First-principles data

With r2SCAN meta-GGA, we obtain for KMgAsO₄ (Pna2₁) a magnetic moment of 0.0 Bohr magnetons per atom.
Calculations on CuAl5Te8 (P-42m) with r2SCAN+rVV10 yield a magnetic moment of 0.0 Bohr magnetons per atom.
With r2SCAN meta-GGA, we obtain for Rh₇B₃ (P6₃mc) a magnetic moment of 0.0 Bohr magnetons per atom.
Calculations on pyrite-type PbO₂ with r2SCAN meta-GGA yield a magnetic moment of 0.0 Bohr magnetons per atom.
With r2SCAN meta-GGA, we obtain for K3InSb2 (Ibam) a magnetic moment of 0.0 Bohr magnetons per atom.
Calculations on Li2TiF6 (P42/mnm) with HSE06 hybrid DFT yield a magnetic moment of 0.0 Bohr magnetons per atom.
With r2SCAN+rVV10, we obtain for Y6SbP4 (Cmcm) (remark: the magnetic order is undecided) a magnetic moment of 0.1 Bohr magnetons per atom.
With r2SCAN meta-GGA, we obtain for Cs₃Hg₆Tl (R-3m) a magnetic moment of 0.0 Bohr magnetons per atom.
Calculations on CaGeN (P4/nmm) with r2SCAN meta-GGA yield a magnetic moment of 0.0 Bohr magnetons per atom.
With r2SCAN+rVV10, we obtain for Ag₂Ga₂TeSe₃ (C2) a magnetic moment of 0.0 Bohr magnetons per atom.
Calculations on AlZr₃N₄ (Pm-3m) with r2SCAN meta-GGA yield a magnetic moment of 0.0 Bohr magnetons per atom.
Calculations on FeCo₄Al₃ (P4/mmm) with r2SCAN meta-GGA (remark: the magnetic order is undecided) yield a magnetic moment of 0.7 Bohr magnetons per atom.
Calculations on BaHf15O31 (P1) with PBE0 yield a magnetic moment of 0.0 Bohr magnetons per atom.
Calculations on hexagonal FeInO₃ with r2SCAN+U yield a magnetic moment of 0.0 Bohr magnetons per atom.
With r2SCAN meta-GGA, we obtain for ZrSnO₃ (R-3c) a magnetic moment of 0.0 Bohr magnetons per atom.
With r2SCAN meta-GGA, we obtain for Ti2Mo4Si5 (Ibam) a magnetic moment of 0.0 Bohr magnetons per atom.
With r2SCAN meta-GGA, we obtain for SrNiSn (Pnma) a magnetic moment of 0.0 Bohr magnetons per atom.
With r2SCAN meta-GGA, we obtain for NaZr₂AsTe₂ (P-3m1) a magnetic moment of 0.0 Bohr magnetons per atom.
With r2SCAN meta-GGA, we obtain for ThMn4Al8 (I4/mmm) a magnetic moment of 0.0 Bohr magnetons per atom.
With r2SCAN meta-GGA, we obtain for TiRu₆P₄ (P-6m2) a magnetic moment of 0.0 Bohr magnetons per atom.
Calculations on LaPN₂ (C2/c) with r2SCAN meta-GGA yield a magnetic moment of 0.0 Bohr magnetons per atom.
Calculations on Dy₄P₃ (R-3m) with r2SCAN meta-GGA (remark: 4f moments left out) yield a magnetic moment of 0.0 Bohr magnetons per atom.
Calculations on CoIn8 (P4/nbm) with r2SCAN meta-GGA (remark: the magnetic order is undecided) yield a magnetic moment of 0.1 Bohr magnetons per atom.
With r2SCAN meta-GGA, we obtain for FeCo₁₀B₃ (Fm-3m) a magnetic moment of 1.2 Bohr magnetons per atom.
Calculations on ordered MgTe₀.₂₅Se₀.₇₅ (R3m) with r2SCAN+rVV10 yield a magnetic moment of 0.0 Bohr magnetons per atom.
With HSE06 hybrid DFT, we obtain for xenotime-type DyAsO₄ (remark: 4f moments left out) a magnetic moment of 0.0 Bohr magnetons per atom.
With r2SCAN meta-GGA, we obtain for pyrite-type NiAs₂ (Pa-3) a magnetic moment of 0.0 Bohr magnetons per atom.
With optB86b-vdW, we obtain for LiBC (P6₃/mmc) a magnetic moment of 0.0 Bohr magnetons per atom.
Calculations on Fe₄Ni₅ (I4/mmm) with r2SCAN meta-GGA yield a magnetic moment of 1.7 Bohr magnetons per atom.
With r2SCAN+rVV10, we obtain for GeSiTe₃ (C2/m) a magnetic moment of 0.0 Bohr magnetons per atom.
With vdW-DF-cx, we obtain for Sc₃Te₄ (R3m) a magnetic moment of 0.0 Bohr magnetons per atom.
With r2SCANh, we obtain for chalcopyrite CdSiAs₂ a magnetic moment of 0.0 Bohr magnetons per atom.